Calculated properties

formula & symmetry & method & unscreened plasma energy averaged over polarisation directions [eV] & direction-averaged ρλ [10⁻¹⁶ Ω m²] & Poisson's ratio from the Hill-averaged bulk and shear moduli & longitudinal wave speed c$_L$ in a polycrystal [km/s] & transverse sound velocity v$_t$ of the polycrystalline aggregate [km/s] & θ$_D$ from the mean sound velocity [K] \\
\hline
cubic Pb$_3$La & Pm-3m & DFT (PBEsol) & 6.599 & 10.41 & 0.310 & 2.833 & 1.486 & 160.9 \\